## ordered Sn₀.₅Ge₀.₅Se₀.₅Te₀.₅ [R3m]
PET-OMAD-S (machine-learned potential) results
elastic constant C44: 32.81 GPa
Poisson's ratio (Hill average): 0.247
longitudinal speed of sound in a polycrystal: 3.373 km/s
transverse speed of sound in a polycrystal: 1.955 km/s
elastic Debye temperature: 217.1 K